First-principles data

transition-state theory on ωB97M-V//r2SCAN+rVV10 run on amorphous HfO2 with 6.7 OH/nm², reaction O-H* + HfCp(NMe2)3 → O-Hf(C5H5)(NMe2)2* + HNMe2 (HfCp(NMe2)3 = (cyclopentadienyl)tris(dimethylamido)hafnium) at a full inhibitor layer of CF3COOH (bound by CF3COOH + OH* → C2O2F3* + H2O; 4.2 per nm²), 1.19 nm² cell, gas at 10 Pa (remark: not checked against measurements; a surface atom is drawn up, over an unknown barrier; an unconfirmed saddle; one patch of a glass that a learned potential made; with estimated vibrations) finished: log10 kr (reverse reaction, kr in s⁻¹) at 250 °C = 1.9
DD-RSH-CAM run on wurtzite beryllium oxide, Zn interstitial (remark: a lower state may be missing; the guest may have taken a host atom's site; this method missed its lab check on levels) finished: ZPL energy for hole capture by the +1 charge state = 7.09 eV, reorganization energy for hole capture by the q = +1 defect = 1.83 eV, free-to-bound emission peak (radiative hole capture, initial q = +1) = 5.26 eV, FWHM at 300 K of the luminescence from hole capture by a centre of charge +1 = 1.03 eV
r2SCAN+rVV10 run on free-standing α-PbO2-type (Pbcn) SnO2(100) slab with 6 cation layers, indexed on a 4.7 × 5.7 × 5.2 Å cell, bare (remark: not checked against measurements) finished: out-of-plane distance between metal-ion layers 1 and 2, numbered from each free surface and averaged over the two = 2.340 Å, out-of-plane distance between metal-ion layers 2 and 3, numbered from each free surface and averaged over the two = 2.355 Å, out-of-plane distance between metal-ion layers 3 and 4, numbered from each free surface and averaged over the two = 2.363 Å
rev-vdW-DF2//r2SCAN+rVV10 run on Mo(CO)6 on clean anatase TiO2(101), coverage 0.86 per nm², intact (remark: not checked against measurements) finished: adsorption energy (negative if bound) = -0.60 eV
DFT-r2SCAN run on tetragonal titanium trialuminide (space group No. 139), vacancy-mediated migration of Ag, on Al's site, paired with a vacancy of Al finished: net Bader charge of the Ag atom in the transition state = -1.02 e, magnetic moment of Ag at the transition state = 0.0 Bohr magnetons, relaxation volume at the saddle point = 0.9 Å3, shortest Ag–Al separation in the transition-state geometry = 2.62 Å, shortest Ag–Ti separation in the transition-state geometry = 2.70 Å
r2SCAN+rVV10 run on otherwise H-covered 4H-SiC(000-1), reaction H(g) + NH2* → NH* + H2(g) (abstraction by a radical) at a surface C atom, a neighbouring C bears H, 0.98 nm² cell finished: zero-point energy correction to the adsorption energy before reaction = 0.02 eV, change in zero-point energy from isolated reactants to isolated products = -0.11 eV
CCSD(T)//ωB97X-D3(BJ) run on gas-phase dissociation BMe3(AsH3) → BMe2(AsH3) + CH3 (remark: not checked against measurements) finished: bond dissociation energy D_0 = 3.99 eV
HSE06-D3(BJ)//r2SCAN+rVV10 run on SiOCH, modeled as methylated amorphous SiO2 with 2.8 Si-CH3 and 1.4 OH per nm², reaction O-H* + Ru(EtCp)(NC4H4) → O-Ru(EtCp)* + pyrrole (Ru(EtCp)(NC4H4) = (ethylcyclopentadienyl)(pyrrolyl)ruthenium) at a full inhibitor layer of bis(dimethylamino)dimethylsilane (bound by SiMe2(NMe2)2 + H* → SiC4H12N* + C2H7N; 0.7 per nm²), 1.45 nm² cell (remark: not checked against measurements; from a constrained structure, not a true saddle; one patch of a glass that a learned potential made; the slab may have a lower form; the true top may be higher) finished: transition-state level, with the zero of energy at the separated reactants = 0.50 eV, transition-state energy relative to the adsorbed state = 1.30 eV, transition-state energy difference between the inhibited and uninhibited surfaces (inhibited − uninhibited, each at its best site) = 0.28 eV